DFT results

GW (G0W0 from PBEsol) run on monoclinic ordered Hf₀.₈Zr₀.₂S₂ (C2/m), applied [010]–[001] shear of +3% finished: calculated bandgap = 1.75 eV
M06-SX run on cubic potassium silver hafnium telluride KAg₃HfTe₄ (P4̄3m) finished: calculated bandgap = 2.31 eV
r2SCAN run on orthorhombic NbMo₃CN₂ (Imm2) finished: calculated bandgap = 0.00 eV
HSE06 run on tetragonal titanium platinum germanide TiPtGe (P4/nmm), (001) in-plane biaxial strain of +2.25% finished: calculated bandgap = 0.00 eV
HSE06 run on Hf4ZrSnN8 (Amm2), +2.4% uniaxial strain along [010], other dimensions held finished: calculated bandgap = 1.10 eV
PBEsol+SOC run on orthorhombic Sc-Mn-Zn compound Sc₂MnZn (Cmmm), FM configuration finished: calculated bandgap = 0.00 eV
HSE12s+SOC run on orthorhombic Au-Al compound Au₅Al₃ (Cmmm) finished: calculated bandgap = 0.00 eV
LDA run on monoclinic copper cadmium indium selenide Cu₂CdIn₂Se₅ (Cm), (001) biaxial strain, ε∥ = +1.6%, ε⊥ = 0 finished: calculated bandgap = 0.00 eV
r2SCAN run on orthorhombic Hf₃SiO (Cmcm), P = 1.5 GPa finished: calculated bandgap = 0.00 eV
PBEsol run on trigonal Sb₂CuCS₂ (P3m1) finished: calculated bandgap = 0.00 eV
TASK run on orthorhombic scandium aluminum telluride ScAlTe₃ (Cmc2₁) finished: calculated bandgap = 1.50 eV
HSE06 run on rhombohedral ordered K₀.₅Na₀.₅SrCl₃ (R3) finished: calculated bandgap = 6.67 eV
vdW-DF3-opt1 run on Ca6Tl2O (Fm-3m) finished: calculated bandgap = 0.00 eV
PBEsol run on orthorhombic Zr₃C₂N (Immm), lattice parameters set to Ti₃C₂N values finished: calculated bandgap = 0.00 eV
HSE06 run on CoB (I41/amd), +1% biaxial strain in the (001) plane, other dimensions held finished: calculated bandgap = 0.00 eV [measured: unstrained CoB (Pnma): band gap = 0 eV (a metal, no gap)]
SG4 run on monoclinic Ni-Pt-Bi compound NiPtBi₃ (P2₁/m), uniaxial ε_[001] = +1.5%, ε⊥ = 0 finished: calculated bandgap = 0.00 eV
HSE06 run on monoclinic Sn₃Ge₃Se₂Te₄ (Cm) finished: calculated bandgap = 0.53 eV
LDA run on thortveitite-type In₂Si₂O₇ finished: calculated bandgap = 2.78 eV
PBEsol run on Zr4SnC2Sb (P-6m2), at 3 GPa finished: calculated bandgap = 0.00 eV
HSE06+D3 run on orthorhombic C₈O₄Se₂ (Pnnm) (remark: doubtful: it relaxed to a cell whose proportions differ from the given one's by over 8%) finished: calculated bandgap = 2.22 eV
HSE06 run on MnAuSe4 (P2/m), spins parallel finished: calculated bandgap = 0.00 eV
LDA run on SrBi2O6 (P-31m), +3% uniaxial strain along [11-20] finished: calculated bandgap = 1.06 eV [measured: unstrained SrBi2O6 (P-31m): optical gap = 1.93 eV (diffuse reflectance)]
HSE06+D3(BJ) run on tetragonal ZnSeO₄ (I4₁/a) finished: calculated bandgap = 4.15 eV
HSE06 run on InGa3P2Sb2 (Cmm2), -3% uniaxial strain along [100] finished: calculated bandgap = 0.38 eV